First-principles data

SnGe4SeTe4 (Cm) (+2% biaxial strain in the (010) plane, other dimensions held) was studied in DFT (r2SCAN), where its mean distance to the nearest neighbour equals 2.787 Å, its shortest distance from Te to its first shell of neighbours equals 2.822 Å and its longest distance from Te to its first shell of neighbours equals 3.456 Å.

ordered Cd0.2Zn0.8Se (R3m) ((0001) in-plane biaxial strain of -1.5%) was studied in MACE-MPA-0 (machine-learned potential), where its volume equals 24.4 Å³ per atom.